Calculated properties

glassy Si–As–Te–Se (18 at.% Si, 19 at.% As, 18 at.% Te and 45 at.% Se) was studied in r²SCAN+rVV10 (remark: a learned potential made the glass; this method failed its lab check; its conductivities tend to be low), where its Allen-Feldman thermal conductivity at 300 K equals 0.135 W/m-K and its thermal diffusivity (300 K) equals 0.111 mm²/s.
amorphous Si51Ti25La18Zr6 oxide was studied in r²SCAN+rVV10 (remark: a learned potential made the glass; this method failed its lab check; its conductivities tend to be low), where its Allen-Feldman thermal conductivity at 300 K equals 0.769 W/m-K and its thermal diffusivity (300 K) equals 0.374 mm²/s.